DFT results

1. ZrSeS2 [P21/m]: r2SCAN+rVV10 centroid of the Zr-projected phonon DOS 189 cm-1, centroid of the Se-projected phonon DOS 165 cm-1, centroid of the S-projected phonon DOS 246 cm-1
2. Ca8PtN4 [F-43m]: r²SCAN centroid of the Ca-projected phonon DOS 197 cm-1, centroid of the Pt-projected phonon DOS 62 cm-1, centroid of the N-projected phonon DOS 345 cm-1
3. SrLaO2(O2) [Cm]: r²SCAN centroid of the Sr-projected phonon DOS 140 cm-1, centroid of the La-projected phonon DOS 136 cm-1, centroid of the O-projected phonon DOS 341 cm-1
4. BaAgSF [P4/nmm]: r²SCAN centroid of the Ag-projected phonon DOS 67 cm-1, centroid of the Ba-projected phonon DOS 100 cm-1, centroid of the S-projected phonon DOS 189 cm-1, centroid of the F-projected phonon DOS 232 cm-1
5. BaSrV4N8 [P-31m]: r²SCAN centroid of the Ba-projected phonon DOS 93 cm-1, centroid of the Sr-projected phonon DOS 116 cm-1, centroid of the V-projected phonon DOS 373 cm-1, centroid of the N-projected phonon DOS 486 cm-1
6. yttrium fluoride [Pm-3m]: r²SCAN centroid of the Y-projected phonon DOS 207 cm-1, centroid of the F-projected phonon DOS 235 cm-1
7. lithium aluminum nitride [Ia-3]: r²SCAN centroid of the Li-projected phonon DOS 469 cm-1, centroid of the Al-projected phonon DOS 430 cm-1, centroid of the N-projected phonon DOS 512 cm-1
8. CuWO4 [P-1]: r²SCAN centroid of the Cu-projected phonon DOS 208 cm-1, centroid of the W-projected phonon DOS 196 cm-1, centroid of the O-projected phonon DOS 476 cm-1
9. AgAuSe4 [P2/c]: r²SCAN arithmetic mean of the phonon frequencies 128 cm-1, equivalent Debye temperature for the first phonon frequency moment 246 K, widest phononic band gap 7 cm-1, energy of zero-point lattice vibrations 23.8 meV atom⁻¹, isochoric specific heat capacity (298 K) 0.232 J/g·K
10. BaMg2Si2O7 [C2/c]: r²SCAN centroid of the Ba-projected phonon DOS 91 cm-1, centroid of the Mg-projected phonon DOS 342 cm-1, centroid of the Si-projected phonon DOS 592 cm-1, centroid of the O-projected phonon DOS 487 cm-1
11. pyrochlore Er2Mn2O7: r2SCAN+U centroid of the Er-projected phonon DOS 128 cm-1, centroid of the Mn-projected phonon DOS 336 cm-1, centroid of the O-projected phonon DOS 464 cm-1
12. Mg3PtO2(BO3)2 [C2/m]: r²SCAN centroid of the Mg-projected phonon DOS 323 cm-1, centroid of the Pt-projected phonon DOS 209 cm-1, centroid of the B-projected phonon DOS 898 cm-1, centroid of the O-projected phonon DOS 525 cm-1
13. In2Se5 [I4/m]: r2SCAN+rVV10 centroid of the In-projected phonon DOS 118 cm-1, centroid of the Se-projected phonon DOS 134 cm-1
14. BaNd2Sc2O7 [P42/mnm]: r²SCAN centroid of the Ba-projected phonon DOS 101 cm-1, centroid of the Nd-projected phonon DOS 141 cm-1, centroid of the Sc-projected phonon DOS 306 cm-1, centroid of the O-projected phonon DOS 374 cm-1
15. Gd3RuO7 [Cmc21]: r²SCAN centroid of the Gd-projected phonon DOS 130 cm-1, centroid of the Ru-projected phonon DOS 265 cm-1, centroid of the O-projected phonon DOS 405 cm-1
16. C3H5AgOS2 [P21/c]: r2SCAN+rVV10 centroid of the Ag-projected phonon DOS 77 cm-1, centroid of the H-projected phonon DOS 1663 cm-1, centroid of the C-projected phonon DOS 770 cm-1, centroid of the O-projected phonon DOS 555 cm-1, centroid of the S-projected phonon DOS 268 cm-1
17. MgGa2SiAs4 [I-42m]: r²SCAN centroid of the Mg-projected phonon DOS 262 cm-1, centroid of the Ga-projected phonon DOS 167 cm-1, centroid of the Si-projected phonon DOS 341 cm-1, centroid of the As-projected phonon DOS 176 cm-1
18. Ag5PS4Cl2 [Amm2]: r²SCAN centroid of the Ag-projected phonon DOS 65 cm-1, centroid of the P-projected phonon DOS 382 cm-1, centroid of the S-projected phonon DOS 251 cm-1, centroid of the Cl-projected phonon DOS 152 cm-1
19. InZrF5 [P21/c]: r²SCAN centroid of the In-projected phonon DOS 52 cm-1, centroid of the Zr-projected phonon DOS 246 cm-1, centroid of the F-projected phonon DOS 283 cm-1
20. BaMn2O3 [Immm]: r2SCAN+U centroid of the Ba-projected phonon DOS 100 cm-1, centroid of the Mn-projected phonon DOS 197 cm-1, centroid of the O-projected phonon DOS 337 cm-1
21. Ag3In2(PO4)3 [C2/c]: r²SCAN centroid of the Ag-projected phonon DOS 72 cm-1, centroid of the In-projected phonon DOS 167 cm-1, centroid of the P-projected phonon DOS 627 cm-1, centroid of the O-projected phonon DOS 493 cm-1
22. InGa2F9 [P321]: r²SCAN centroid of the In-projected phonon DOS 184 cm-1, centroid of the Ga-projected phonon DOS 261 cm-1, centroid of the F-projected phonon DOS 319 cm-1
23. Ca(BF4)3 [P63/m]: r²SCAN arithmetic mean of the phonon frequencies 401 cm-1, equivalent Debye temperature for the first phonon frequency moment 769 K, widest phononic band gap 252 cm-1, energy of zero-point lattice vibrations 74.6 meV atom⁻¹, isochoric specific heat capacity (298 K) 0.951 J/g·K
24. Ba3SrCa2W2O12 [P1]: r²SCAN centroid of the Ba-projected phonon DOS 98 cm-1, centroid of the Sr-projected phonon DOS 103 cm-1, centroid of the Ca-projected phonon DOS 264 cm-1, centroid of the W-projected phonon DOS 190 cm-1, centroid of the O-projected phonon DOS 391 cm-1
25. YScGe2O7 [C2]: r²SCAN centroid of the Y-projected phonon DOS 183 cm-1, centroid of the Sc-projected phonon DOS 287 cm-1, centroid of the Ge-projected phonon DOS 302 cm-1, centroid of the O-projected phonon DOS 460 cm-1
26. Cr3B4 [Immm]: r²SCAN centroid of the Cr-projected phonon DOS 264 cm-1, centroid of the B-projected phonon DOS 636 cm-1
27. SrRuO4 [I41/a]: r²SCAN centroid of the Sr-projected phonon DOS 130 cm-1, centroid of the Ru-projected phonon DOS 222 cm-1, centroid of the O-projected phonon DOS 396 cm-1
28. Ba3SrIrO6 [R-3c]: r²SCAN arithmetic mean of the phonon frequencies 249 cm-1, equivalent Debye temperature for the first phonon frequency moment 478 K, widest phononic band gap 13 cm-1, energy of zero-point lattice vibrations 46.4 meV atom⁻¹, isochoric specific heat capacity (298 K) 0.301 J/g·K
29. CaMoF6 [R-3]: r2SCAN+U centroid of the Ca-projected phonon DOS 226 cm-1, centroid of the Mo-projected phonon DOS 259 cm-1, centroid of the F-projected phonon DOS 257 cm-1
30. Hf5ZnSb3 [P63/mcm]: r²SCAN centroid of the Hf-projected phonon DOS 115 cm-1, centroid of the Zn-projected phonon DOS 181 cm-1, centroid of the Sb-projected phonon DOS 144 cm-1
31. RbCuBr3 [I4/mmm]: r2SCAN+rVV10 centroid of the Rb-projected phonon DOS 59 cm-1, centroid of the Cu-projected phonon DOS 140 cm-1, centroid of the Br-projected phonon DOS 93 cm-1
32. Ba2YCu5S6 [C2/m]: r²SCAN centroid of the Ba-projected phonon DOS 86 cm-1, centroid of the Y-projected phonon DOS 146 cm-1, centroid of the Cu-projected phonon DOS 119 cm-1, centroid of the S-projected phonon DOS 233 cm-1